hexagonal AuZn (10-10) surface (P63/mmc), 10.5 Å thick film / PBEsol+D3(BJ) (remark: doubtful: it includes the strain energy of another functional's geometry) / γ_surf 1.07 J/m^2